Calculated properties

Ru(0001)-p(2×2)-O (θ = 1/4, hcp sites), C atom (in C7H5O2Ru; bonded to O and Ru, and to 3 Ru of the surface; one of 2 alike) of reacted RuCpEt(CO)2 (split into C7H5O2Ru (on Ru) and C2H5 (on Ru)), adsorption density 0.99 nm⁻² by r2SCAN+rVV10 (remark: other products may be lower) → bond distance R(C–O) 1.24 Å, bond distance R(C–Ru) 1.95 Å, smallest r(C–Ru) to a substrate atom 2.16 Å, maximum C–Ru bond distance to the substrate 2.21 Å, height relative to the topmost heavy atom of the surface before adsorption 0.4 Å
bare Cu(111) slab, C atom (in C5CrO5; bonded to O and Cr) of reacted Cr(CO)6 (split into C5CrO5 (on Cu) and CO (on Cu)), adsorption density 1.14 nm⁻² by r2SCAN+rVV10 (remark: other products may be lower) → bond distance R(C–O) 1.14 Å, bond distance R(C–Cr) 1.84 Å, height relative to the topmost heavy atom of the surface before adsorption 4.0 Å
amorphous Si3N4 with 4.3 NH2 and 4.3 NH per nm², C atom (in C6O6W; bonded to O and W; 1.7 Å above the adsorbate-free surface's top heavy atom; one of 4 alike) of reacted W(CO)6 (inserted into a surface Si-N bond), coverage 0.86 per nm² by r2SCAN+rVV10 (remark: one small patch, and a learned potential made the glass; the surface is metastable, as it has a lower form; other products may be lower) → bond distance R(C–O) 1.15 Å, bond distance R(C–W) 2.03 Å
alpha-Al2O3 in R-3c, C on O's site next to La on Al's site, charge 0, C1 symmetry by RPBE at r2SCAN's lattice → carbon–oxygen bond distance in the defect center 1.712 Å
gaseous bis(1-dimethylamino-2-methyl-2-propoxo)nickel (Ni(dmamp)2), C atom (bonded to O and 3 C; one of 2 alike), free gas-phase molecule by r2SCAN+rVV10 → bond distance R(C–O) 1.40 Å, smallest bond length d(C–C) 1.53 Å, longest C–C bond length 1.54 Å
bare CoSi2(111), ending in a Si-Co-Si trilayer, C atom (bonded to O and S, and to Co of the surface) of intact adsorbed COS, coverage 0.91 per nm² by r2SCAN+rVV10 (remark: at best metastable, as a reacted form is lower) → bond distance R(C–O) 1.31 Å, bond distance R(C–S) 1.73 Å, C–Co bond length to the surface 1.86 Å, height relative to the topmost heavy atom of the surface before adsorption 1.2 Å
bare (110) face of RuAl, C atom (in C5MoO5; bonded to O and Mo, and to 2 Ru of the surface; one of 2 alike) of reacted Mo(CO)6 (split into C5MoO5 (on Al and Ru) and CO (on Al and Ru)), adsorption density 1.00 nm⁻² by r2SCAN+rVV10 (remark: other products may be lower) → bond distance R(C–O) 1.23 Å, bond distance R(C–Mo) 2.04 Å, smallest r(C–Ru) to a substrate atom 2.15 Å, maximum C–Ru bond distance to the substrate 2.35 Å, height relative to the topmost heavy atom of the surface before adsorption 1.8 Å
Ir(111), with a quarter layer of O in fcc hollows (2×2), C atom (in CO; bonded to O, and to Ir of the surface) of reacted COS (split into CO (on Ir) and S (on Ir)), coverage 0.98 per nm² by r2SCAN+rVV10 (remark: other products may be lower) → bond distance R(C–O) 1.15 Å, C–Ir bond length to the surface 1.84 Å, height relative to the topmost heavy atom of the surface before adsorption 0.8 Å
monoclinic HfO2 in P21/c, C on O's site next to Sc on Hf's site, charge +2, at a 3-fold site of O, C1 symmetry by r²SCAN → minimum C-O bond distance at the defect site 1.369 Å, total spin moment m_spin 1 Bohr magnetons
bare Rh(111) slab, C atom (bonded to O and Co, and to Rh of the surface; one of 2 alike) of intact adsorbed dicobalt hexacarbonyl tert-butylacetylene, adsorption density 1.01 nm⁻² by r2SCAN+rVV10 (remark: at best metastable, as a reacted form is lower) → bond distance R(C–O) 1.20 Å, bond distance R(C–Co) 1.92 Å, C–Rh bond length to the surface 1.93 Å, height relative to the topmost heavy atom of the surface before adsorption 1.8 Å
clean NiSi(010) surface (indexed in Pnma with b as the shortest axis), C atom (in C3NiO3; bonded to O and Ni, and to Ni of the surface) of reacted Ni(CO)4 (split into C3NiO3 (on Ni and Si) and CO (on Ni)), adsorption density 0.89 nm⁻² by r2SCAN+rVV10 (remark: the thin slab distorts; the surface is metastable, as it has a lower form; other products may be lower) → bond distance R(C–O) 1.15 Å, bond distance R(C–Ni) 2.03 Å, C–Ni bond length to the surface 1.86 Å, height relative to the topmost heavy atom of the surface before adsorption 2.1 Å
bare a-InGaZnO₄, C atom (bonded to O and 2 C) of intact adsorbed hexafluoroacetylacetone (enol), adsorption density 0.86 nm⁻² by r2SCAN+rVV10 (remark: one small patch, and a learned potential made the glass; at best metastable, as a reacted form is lower; a bond of the surface opens) → bond distance R(C–O) 1.33 Å, smallest bond length d(C–C) 1.34 Å, longest C–C bond length 1.51 Å, height relative to the topmost heavy atom of the surface before adsorption 1.0 Å